Compound & Space group & System & Functional & Adsorption energy E$_{ads}$ of COOH calculated with the HSE06 hybrid functional [eV] & Adsorption energy E$_{ads}$ of HCOO calculated with the HSE06 hybrid functional [eV] & COOH adsorption energy minus HCOO adsorption energy with the HSE06 hybrid functional [eV] \\
\hline
trigonal CuGeAsTe & P$\bar{3}$m1 & (0001) surface & the study of adsorption in HSE06 (starting from r2SCAN+rVV10's structures) & -0.23 & 0.14 & -0.37 \\